Computed values

rev-vdW-DF2 run on SiCl3* dissociation to SiCl2* + Cl* over the hexagonal MoSi2(10-11) surface with Si termination (remark: not checked against measurements) finished: reaction energy with each species adsorbed separately = -0.86 eV